Simulation summary

Within transition-state theory on RPBE//r²SCAN+rVV10, the reaction In(CH3)2* → InCH3* + CH3* (decomposition of an adsorbed fragment; the group's CH3 moves to a surface Ge atom that is three or more bonds from its site, and its In atom bonds to a surface Ge atom that is two bonds from its site) at the two atoms of one dimer (Ge-In(CH3)2 and Ge-CH3) on otherwise clean Ge(001)-(2×1) surface (2.56 nm² surface cell) (remark: r2SCAN+rVV10 missed its lab check on barriers; the reference surface relaxed to a lower form) is found to have a log10 of the rate constant in s⁻¹ at 300 °C of 4.8, a log10 of the rate constant in s⁻¹ at 400 °C of 5.9 and a log10 of the rate constant in s⁻¹ at 500 °C of 6.7. Within transition-state theory on RPBE//r²SCAN+rVV10, the reaction O-H* + O-InCl2* → (O)2InCl* + HCl (later ligand exchange; following O-H* + InCl3 → O-InCl2* + HCl; the grafted In is bonded to one O and one OH of the surface) on amorphous SiO2 with a surface OH density of 4.1 nm⁻² (1.45 nm² supercell) (remark: r2SCAN+rVV10 missed its lab check on barriers; may be largely strain; one patch of a glass that a learned potential made; the saddle may be that of another motion) is found to have a log₁₀(k/s⁻¹) for barrier crossing at 100 °C of -5.9, a log₁₀(k/s⁻¹) for barrier crossing at 200 °C of -1.8, a log₁₀(k/s⁻¹) for barrier crossing at 300 °C of 0.9 and a log₁₀(k/s⁻¹) for barrier crossing at 400 °C of 2.8.